Calculated properties

hydroxylated α-cristobalite SiO2(101) (single silanols, 4.9 OH/nm²), band of the antisymmetric Mo-Cl stretch of Cl bonded to Mo (one mode per cell) at the reacting site after the step O-MoCl4* + AlMe3 → O-MoMeCl3* + AlMe2Cl (earlier: MoCl5 binds at O-H and loses Cl as HCl), 1.6 nm² cell
functional: rev-vdW-DF2
remark: the product may have lower forms
mean length of the bonds involved in the stretch: 2.296 angstrom